AK13 predicts that a Fe dopant on a Zn site (FeZn) in cubic zinc peroxide (12.5% Fe doping) has a total spin magnetic moment of the cell of 4.001 μ_B and a highest spin moment of any atom of 3.684 μ_B.
DFT (r2SCAN) predicts that Si substituting for Ga (site 3 of 4) in In3Ga4P5As2 in R3m (1 in 12) (remark: doubtful) has a total spin magnetic moment of the cell of 0.076 μ_B and a highest spin moment of any atom of 0.007 μ_B.
DFT (PBEsol) gives a neutral H interstitial in Li2MnTeO6 in C2 (30-atom cell) (remark: doubtful: the moment doesn't fit the electron count, so bands are partly filled on this k-mesh) a total spin magnetic moment of the cell of 9.828 μ_B and a highest spin moment of any atom of 3.161 μ_B.
DFT (r2SCAN) gives a neutral native Sr interstitial (Sr_{i}) in rhombohedral Sr4N2BrI in R-3m, rhombohedral (supercell of 32 atoms) a total spin magnetic moment of the cell of 2 μ_B and a highest spin moment of any atom of 0.200 μ_B.
rVV10 predicts that a Si dopant on a P site (SiP) in α-CuP2O4H4 (12.5% Si doping) has a total spin magnetic moment of the cell of 3 μ_B and a highest spin moment of any atom of 0.656 μ_B.
r2SCAN+rVV10 gives neutral antisite Mn on the Pd sublattice (MnPd) in monoclinic manganese palladium oxide (MnPdO4) in P21/c, monoclinic (supercell of 36 atoms) a total spin magnetic moment of the cell of 3 μ_B and a highest spin moment of any atom of 2.574 μ_B.
DFT (PBEsol) predicts that an As dopant on an O site (AsO) (site 5 of 6) in triclinic strontium hafnium titanium oxide (Sr4Hf3TiO12) in P-1, triclinic (1 in every 24 substituted) has a total spin magnetic moment of the cell of 1 μ_B and a highest spin moment of any atom of 0.403 μ_B.
MS1 gives neutral antisite Li on the Nb sublattice (LiNb) in monoclinic lithium niobium oxide (Li5NbO5) in C2/c, monoclinic (supercell of 44 atoms) a total spin magnetic moment of the cell of 4 μ_B and a highest spin moment of any atom of 0.653 μ_B.
DFT (PBEsol) predicts that the neutral Sn vacancy (VSn) in tetragonal intermetallic U2Ir2Sn in P4/mbm, tetragonal (supercell of 30 atoms) (remark: doubtful) has a total spin magnetic moment of the cell of 9.009 μ_B.
DFT-LDA predicts that a neutral Al interstitial in LiAlSi2O6 in C222 (40-atom cell) has a total spin magnetic moment of the cell of 1 μ_B and a highest spin moment of any atom of 0.344 μ_B.
PBEsol+SOC predicts that a neutral native Sb interstitial (Sb_{i}) in trigonal CaTlSbCl6 in P312, trigonal (supercell of 27 atoms) has a total spin magnetic moment of the cell of 0.990 μ_B, a highest spin moment of any atom of 0.303 μ_B and a maximum on-site orbital magnetic moment (absolute value) of 0.009 μ_B.
DFT (PBEsol) gives a Pb dopant on an Al site (PbAl) (site 3 of 3) in orthorhombic aluminum tetraoxycarbide in Cmc21, orthorhombic (3.12% Pb doping) (remark: doubtful: the cell isn't fully relaxed) a total spin magnetic moment of the cell of 1 μ_B and a highest spin moment of any atom of 0.271 μ_B.
DFT (r2SCAN) gives a neutral P-on-S antisite in a sheet of YZnPS (32-atom cell) a total spin magnetic moment of the cell of 1 μ_B.
DFT (r2SCAN) gives neutral Li in an interstitial position (Li_{i}) in tetragonal cesium cobalt chloride (Cs3CoCl5) in I4/mcm, tetragonal (supercell of 36 atoms) a total spin magnetic moment of the cell of 11 μ_B and a highest spin moment of any atom of 2.512 μ_B.
DFT (r2SCAN) gives V substituting for Ti in Hf2TiSiC4 in P3m1 (1 in 4) (remark: doubtful) a total spin magnetic moment of the cell of 0.250 μ_B and a highest spin moment of any atom of 0.023 μ_B.
r2SCAN+rVV10 predicts that a Mn dopant on a Ti site (MnTi) in rhombohedral thallium indium titanium chloride (Tl2InTiCl6) in R-3, rhombohedral (1 in every 4 substituted) has a total spin magnetic moment of the cell of 7 μ_B and a highest spin moment of any atom of 4.519 μ_B.
GAM predicts that a neutral native K interstitial (K_{i}) in trigonal potassium barium vanadium fluoride (KBaVF6) in P3m1, trigonal (supercell of 27 atoms) has a total spin magnetic moment of the cell of 7 μ_B and a highest spin moment of any atom of 2.352 μ_B.
DFT (r2SCAN) gives a Ti dopant on a Mn site (TiMn) in cubic intermetallic MnNi7 in Fm-3m, cubic (1 in every 4 substituted) (remark: doubtful) a total spin magnetic moment of the cell of 29.12 μ_B.
DFT (r2SCAN) gives a neutral Cu-on-Ge antisite in Cu2MnGeS4 in Pmn21 (32-atom cell) a total spin magnetic moment of the cell of 17 μ_B and a highest spin moment of any atom of 4.196 μ_B.
DFT (PBEsol) gives an Ag dopant on a Ga site (AgGa) in zincblende gallium antimonide in F-43m, cubic (3.7% Ag doping) (remark: doubtful: the moment doesn't fit the electron count, so bands are partly filled on this k-mesh) a total spin magnetic moment of the cell of 0.731 μ_B and a highest spin moment of any atom of 0.053 μ_B.
DFT (PBEsol) predicts that the neutral Se vacancy (VSe) (next to 3 K, 1 Sn and 2 Zr) in monoclinic potassium tin zirconium selenide (K2SnZrSe4) in P2/m, monoclinic (supercell of 32 atoms) (remark: doubtful: the moment doesn't fit the electron count, so bands are partly filled on this k-mesh) has a total spin magnetic moment of the cell of 1.329 μ_B and a highest spin moment of any atom of 0.144 μ_B.
DFT (r2SCAN) gives Pd substituting for Cu in chalcopyrite CuGaS2 in I-42d (1 in 8) a total spin magnetic moment of the cell of 1 μ_B and a highest spin moment of any atom of 0.420 μ_B.
r2SCAN+rVV10 predicts that a Si dopant on a Ga site (SiGa) (site 4 of 4) in monoclinic scandium gallium aluminum nitride (ScGa4Al3N8) in Cm, monoclinic (1 in every 8 substituted) has a total spin magnetic moment of the cell of 0.958 μ_B and a highest spin moment of any atom of 0.145 μ_B.
TASK gives a neutral native F interstitial (F_{i}) in trigonal cesium silver zirconium fluoride (CsAgZrF6) in P312, trigonal (supercell of 27 atoms) a total spin magnetic moment of the cell of 1 μ_B and a highest spin moment of any atom of 0.587 μ_B.
BEEF-vdW gives an In dopant on a Ti site (InTi) in monoclinic barium orthotitanate in P21/c, monoclinic (1 in every 4 substituted) a total spin magnetic moment of the cell of 0.999 μ_B and a highest spin moment of any atom of 0.466 μ_B.
r2SCAN+rVV10 gives the neutral O vacancy (VO) (site 1 of 3) in monoclinic nickel metasilicate in C2/c, monoclinic (supercell of 40 atoms) a total spin magnetic moment of the cell of 16 μ_B and a highest spin moment of any atom of 1.718 μ_B.
DFT (r2SCAN) predicts that a Rh dopant on a Pd site (RhPd) in L12 FePd3 in Pm-3m, cubic (1 in every 24 substituted) (remark: doubtful) has a total spin magnetic moment of the cell of 35.77 μ_B.
DFT (r2SCAN) gives a Mg dopant on a Na site (MgNa) in orthorhombic sodium silver fluoride (NaAgF4) in Fmmm, orthorhombic (1 in every 4 substituted) a total spin magnetic moment of the cell of 1 μ_B and a highest spin moment of any atom of 0.198 μ_B.
DFT (PBEsol) gives a Pb dopant on a Na site (PbNa) in tetragonal sodium thallium manganese chloride (NaTl2MnCl6) in I4/m, tetragonal (1 in every 5 substituted) a total spin magnetic moment of the cell of 21 μ_B and a highest spin moment of any atom of 3.744 μ_B.
WC gives Rh substituting for Ag in delafossite AgInO2 in R-3m (1 in 7) a total spin magnetic moment of the cell of 2.074 μ_B and a highest spin moment of any atom of 1.504 μ_B.
DFT (r2SCAN) predicts that an Ag dopant on a W site (AgW) in hexagonal tungsten(VI) oxide in P6/mmm, hexagonal (16.7% Ag doping) (remark: doubtful: the moment doesn't fit the electron count, so bands are partly filled on this k-mesh) has a total spin magnetic moment of the cell of 1.222 μ_B and a highest spin moment of any atom of 0.117 μ_B.
B3PW91 gives a neutral Ca vacancy in Ca6GeO8 in Fm-3m (30-atom cell) a total spin magnetic moment of the cell of 2 μ_B.